First-principles data

| compound | case | theory | remark | initial-state O 1s binding energy relative to the average for oxygen in the defect-free film [eV] | O 1s BE shift (initial state only, same atom, defective minus pristine) [eV] |
|---|---|---|---|---|---|
| amorphous InGaZnO4 | O atom (bonded to 3 In and 1 Ga; 3.54 Å from the defect) at interstitial H (charge +1; as a hydroxyl; nearest metals Zn at 2.3 Å, Zn at 2.4 Å, Zn at 2.5 Å, In at 2.5 Å and In at 2.7 Å) | r2SCAN | not checked against measurements; a learned potential made the glass; without the cell's charged background, about 0.2 eV higher per unit of positive charge; with the core hole its sign may differ | -0.14 | -0.01 |
| non-crystalline In–Ga–Zn oxide with [In]:[Ga]:[Zn] = 1:1:2 | O atom (bonded to 4 In; 3.57 Å from the defect) at interstitial H (charge -1; as a hydroxyl; nearest metals Zn at 2.4 Å, Zn at 2.4 Å, Zn at 2.5 Å, Ga at 2.8 Å and In at 3.0 Å) | r2SCAN | not checked against measurements; a learned potential made the glass; it may ionize in a larger cell; metals trap two of the electrons, and in HSE06 such forms are almost never as stable as charge +1; without the cell's charged background, about 0.2 eV higher per unit of positive charge; with the core hole its sign may differ | -0.02 | -0.15 |
| amorphous In-Ga-Zn oxide (In:Ga:Zn = 5:1:6) | O atom (bonded to 2 In and 1 Zn; 3.96 Å from the defect) at interstitial H (charge -1; as a hydroxyl; nearest metals Zn at 2.3 Å, In at 2.6 Å, In at 2.8 Å, Zn at 2.9 Å and In at 2.9 Å) | r2SCAN | not checked against measurements; a learned potential made the glass; it may ionize in a larger cell; metals trap two of the electrons, and in HSE06 such forms are almost never as stable as charge +1; without the cell's charged background, about 0.2 eV higher per unit of positive charge; with the core hole its sign may differ | -0.58 | -0.41 |
| non-crystalline In–Ga–Zn oxide with [In]:[Ga]:[Zn] = 2:1:2 | O atom (bonded to 1 In and 3 Zn; 3.69 Å from the defect) at interstitial H (charge -1; as a hydroxyl; nearest metals Zn at 2.4 Å, In at 2.5 Å, Zn at 2.7 Å, Zn at 2.7 Å and In at 2.9 Å) | r2SCAN | not checked against measurements; a learned potential made the glass; metals trap two of the electrons, and in HSE06 such forms are almost never as stable as charge +1; includes a lasting rearrangement of the glass; without the cell's charged background, about 0.2 eV higher per unit of positive charge; with the core hole its sign may differ | -0.22 | 0.07 |
| amorphous indium-gallium oxide (1:1 In:Ga) | O atom (bonded to 2 In and 1 Ga; 3.75 Å from the defect) at an O vacancy holding one H (charge -1; as H on metal; the missing O was bonded to 3 In; nearest metals In at 1.7 Å, In at 1.9 Å, In at 2.4 Å, Ga at 3.4 Å and In at 3.4 Å) | r2SCAN | not checked against measurements; a learned potential made the glass; metals trap two of the electrons, and in HSE06 such forms are almost never as stable as charge +1; without the cell's charged background, about 0.2 eV higher per unit of positive charge; with the core hole its sign may differ | -0.07 | -0.07 |
| amorphous In-Ga-Zn oxide (In:Ga:Zn = 1:3:6) | O atom (bonded to 1 In, 1 Ga and 1 Zn; 3.93 Å from the defect) at interstitial H (charge -1; as a hydroxyl; nearest metals Zn at 2.4 Å, Zn at 2.4 Å, Zn at 2.6 Å, Ga at 2.7 Å and Ga at 2.8 Å) | r2SCAN | not checked against measurements; a learned potential made the glass; metals trap two of the electrons, and in HSE06 such forms are almost never as stable as charge +1; includes a lasting rearrangement of the glass; without the cell's charged background, about 0.2 eV higher per unit of positive charge; with the core hole its sign may differ | -0.42 | -0.08 |
| non-crystalline In–Ga–Zn oxide with [In]:[Ga]:[Zn] = 4:2:3 | O atom (bonded to 3 In and 1 Zn; 3.55 Å from the defect) at an O vacancy holding two H (charge +2; as one H on metal and a hydroxyl; the missing O was bonded to 2 In and 2 Ga; nearest metals Ga at 1.8 Å, Ga at 2.2 Å, In at 2.4 Å, In at 2.5 Å and Zn at 3.5 Å) | r2SCAN | not checked against measurements; a learned potential made the glass; without the cell's charged background, about 0.2 eV higher per unit of positive charge; with the core hole its sign may differ | -0.19 | 0.30 |
| non-crystalline In–Ga–Zn oxide with [In]:[Ga]:[Zn] = 10:1:1 | O atom (bonded to 4 In; 2.93 Å from the defect) at interstitial H (charge +1; as a hydroxyl; nearest metals In at 2.5 Å, In at 2.6 Å, In at 2.6 Å, In at 2.9 Å and In at 3.1 Å) | r2SCAN | not checked against measurements; a learned potential made the glass; without the cell's charged background, about 0.2 eV higher per unit of positive charge; with the core hole its sign may differ | 0.34 | -0.08 |